| formula | space group | case | method | remark | result |
|---|---|---|---|---|---|
| Tm3YS6 | R3, no. 146 | Ca substitutional on Tm | r²SCAN, against HSE06's band edges | 4f levels left out | donor CTL below the CB minimum 3.00 eV; depth of the impurity acceptor level above the top of the valence band 0.47 eV; depth of the deepest CTL from the closest band edge 0.47 eV |
| In2Ga3AlAs6 | P1, no. 1 | - | HSE06 hybrid DFT | - | calculated smallest direct gap 1.27 eV; calculated fundamental gap including spin–orbit effects 1.15 eV |
| RbZr2O2N | P63/mmc | - | r2SCAN meta-GGA | - | ΔHf -2.41 eV atom⁻¹ |
| Ti4Ta3Tc9 | Pm-3m, no. 221 | no spin | r2SCAN meta-GGA | - | mass density 11.07 g/cm^3; cohesive energy 6.72 eV atom⁻¹; total DOS at the Fermi energy 0.565 per eV per atom |
| CuRh2O3(OH) | P21/m | - | r²SCAN+D4 | - | bulk modulus B0 169 GPa |
| Ti3Ir2AlO | Fd-3m, no. 227 | - | DFT (PBEsol) | - | atomic volume 13.3 Å3/atom |
| ordered Ba0.5Sr0.5H2(100) | P4/mmm, no. 123 | - | r2SCAN meta-GGA | - | surface energy γ 0.39 J m⁻² |
| Sr3PbSe4 | Pm-3m, no. 221 | neutral Se vacancy defect, Se-rich | r²SCAN+rVV10 | - | formation enthalpy 4.09 eV |